Computed values

Compound	Symmetry	System	Method	Remark	Result	measured
monoclinic Ba2MnO3	C2/c, No. 15	-	r2SCAN	-	density 6.00 g/cm³; energy above competing phases -11 meV/atom; cohesive energy 5.19 eV/atom	-
hexagonal CdNZr2	P6_3/mmc, No. 194	-	r2SCAN	-	volume 18 Å³/atom	-
ikunolite (Bi4S3)	R-3m	-	r2SCAN+rVV10	without scattering by electrons; metallic, and in good metals electrons carry most of the heat; the lattice part leaves out scattering by electrons, so may be too high	lattice thermal conductivity along a at 300 K by the Boltzmann equation in r2SCAN 2.10 W/(m K); lattice thermal conductivity along b at 300 K by the Boltzmann equation in r2SCAN 2.10 W/(m K); lattice thermal conductivity along c at 300 K by the Boltzmann equation in r2SCAN 0.53 W/(m K); mean lattice thermal conductivity with one isotope of each element at 300 K by the Boltzmann equation in r2SCAN 1.58 W/(m K); lattice thermal conductivity in its best direction at 300 K by the Boltzmann equation in r2SCAN 2.10 W/(m K)	-
Pd5B	P21/c	(12-1) surface	r2SCAN	-	work function 4.6 eV	-
monoclinic CoLi4Mn3O16P4	Pm, No. 6	-	r2SCAN+U	-	formation energy -2.5 eV/atom	-
rhombohedral InSbTe3	R3m, No. 160	-	r2SCAN+rVV10	-	density 5.86 g/cm³; energy above competing phases 39 meV/atom; cohesive energy 2.83 eV/atom	-
HfMo2	Fd-3m	-	r2SCAN+rVV10	-	density 11.52 g/cm³; energy above competing phases -111 meV/atom; cohesive energy 6.39 eV/atom; states at Fermi level 0.47 per eV per atom	HfMo2 (phase not stated): density = 11.5 g/cm³ (approximate)
orthorhombic FeGaMnO4	Imma, No. 74	-	Boltzmann equation in the hybrid HSE06	without scattering by spins	ratio of the best direction's lattice thermal conductivity to the worst's at 300 K by the Boltzmann equation in HSE06 1.05; lattice thermal conductivity in its worst direction at 300 K by the Boltzmann equation in HSE06 14.37 W/(m K); mean lattice thermal conductivity in HSE06 at 300 K 14.72 W/(m K)	-
AlVO3	R-3	temperature: 300	Boltzmann equation in PET-OMat, on a structure that the potential relaxed and DFT didn't	-	mean width of the phonons, as a share of their frequency, at 300 K by the Boltzmann equation in a learned potential 1.15 %; share of the lattice thermal conductivity that is tunnelling between modes at 300 K by the Boltzmann equation in a learned potential 3.05 %; share of the heat-carrying phonons' scattering that is by four-phonon collisions at 300 K by the Boltzmann equation in a learned potential 3.3 %; free path beyond which half of the heat is carried at 300 K by the Boltzmann equation in a learned potential 33.7 nm	-
monoclinic AsSc3Te3	P2_1/m, No. 11	-	HSE06	-	volume 27 Å³/atom	-
orthorhombic Al2InN3	Cmc2_1, No. 36	-	Meep, on r2SCAN with the gap of HSE06	-	wire-grid extinction ratio at 193 nm 25.6 dB; wire-grid transmittance at 193 nm 25 %	-
monoclinic Al2O7Sn2	C2/c, No. 15	-	r2SCAN+rVV10	-	largest acousto-optic figure of merit for longitudinal sound 0.61 10⁻¹⁵ s³/kg; largest Brillouin figure n⁷p²/ρv 24.6 10⁻⁹ m² s/kg; change of the mean refractive index with pressure 0.19 10⁻³ per GPa; largest stress-optic coefficient 6.05 per TPa	-
monoclinic CdHg2Te3	Cc, No. 9	-	r2SCAN+rVV10	-	bulk modulus 43 GPa	-
cubic In4S8Sb	F-43m, No. 216	-	r2SCAN	-	calculated band gap 0.0 eV	-
La3Au3Sb4	I-43d	temperature: 900, carriers: holes, doping: 19	AMSET, without screening, in r2SCAN with spin-orbit coupling	-	mobility of holes at 900 K by AMSET 15 cm²/(V s); Seebeck coefficient with 10¹⁹ holes per cm³ at 900 K by AMSET 417 μV/K; peak power factor with holes at 900 K by AMSET 38.4 μW/(cm K²)	-
NaRhO2	P63/mmc	-	r2SCAN+rVV10	-	density 6.10 g/cm³; energy above competing phases 23 meV/atom; cohesive energy 4.53 eV/atom	-
cubic Ba2BiO6Y	Fm-3m, No. 225	-	HSE06+D3	-	calculated band gap 4.3 eV	-
orthorhombic FLiO6SrTa2	Imma, No. 74	-	HSE06	-	calculated least direct gap 5.62 eV	-
wurtzite BeO	P6_3mc, No. 186	-	HSE06, without spin-orbit coupling	-	calculated band gap in the photodiode 9.58 eV	-
orthorhombic CuSi4Zr2	Cmcm, No. 63	(010)-oriented surface	r2SCAN	-	surface energy 1.8 J/m2	-
Ca2SiSe4	Pnma	-	strained cells' stresses (r2SCAN+rVV10)	-	longitudinal modulus, as AMSET was given it 62 GPa	-
trigonal O3TaZn	P-31m, No. 162	temperature: 300	r2SCAN	-	lattice thermal conductivity in its best direction at 300 K by the Boltzmann equation in r2SCAN 2.20 W/(m K); mean lattice thermal conductivity with one isotope of each element at 300 K by the Boltzmann equation in r2SCAN 1.76 W/(m K); share of the heat-carrying phonons' scattering that is by four-phonon collisions at 300 K by the Boltzmann equation in r2SCAN 23.0 %; free path beyond which half of the heat is carried at 300 K by the Boltzmann equation in r2SCAN 9.5 nm; lattice thermal conductivity along a at 300 K by the Boltzmann equation in r2SCAN 2.20 W/(m K); lattice thermal conductivity along b at 300 K by the Boltzmann equation in r2SCAN 2.20 W/(m K)	-
monoclinic In2K2O6Pb	C2/m, No. 12	-	phonons at Γ and the response to a field (r2SCAN)	-	static permittivity, as AMSET was given it 9.1; polar phonon's effective energy 54 meV	-
Y3As2Te	P-3m1	-	the Boltzmann equation for a metal (r2SCAN, scaled by Ziman's formula, with PBEsol's spin-orbit correction)	-	phonon-limited resistivity at 77 K by Ziman's formula in r2SCAN, with any correction for spin-orbit coupling 2.97 μΩ cm	-